DFT results

Cl substituting for Si at the (011) twin boundary in C54 TiSi2, one solute atom per 1.13 nm², with a the shortest axis and c the longest by RPBE (remark: not checked against measurements) → segregation energy from a substitutional site in bulk TiSi2 (negative if bound) (most stable site) -0.10 eV